Computed values

With transition-state theory on r²SCAN+rVV10, we obtain for one triplet O2 molecule in amorphous silicon nitride with 20 at.% incorporated H (SiN:H, simulated as Si44N62H26) (remark: not checked against measurements; the glass is a bond-switching model; the search can miss sites where the gas takes an electron or reacts; for the intact gas, which may also react with the glass; may be too low, as a cell with no path isn't counted; uncertain by an order of magnitude or more; a real film may be far more permeable; in some cells the gas is partly an ion, which semilocal DFT favours, or some of the gas's spin passes to the glass) a log10 of the permeation coefficient in mol/(m·s·Pa) (low-pressure limit, 25 °C, median of 4 cells) of -47.8, a log10 of the permeation coefficient in mol/(m·s·Pa) (low-pressure limit, 200 °C, median of 4 cells) of -35.9 and a log10 of the permeation coefficient in mol/(m·s·Pa) (low-pressure limit, 400 °C, median of 4 cells) of -29.9.